First-principles data

Crystal & Space group & Method & ΔH$_f$ [eV per atom] \\
\hline
ordered Mg$_{0.25}$Hg$_{0.75}$Se$_{0.25}$Te$_{0.5}$S$_{0.25}$ & Pm & r²SCAN & -0.44 \\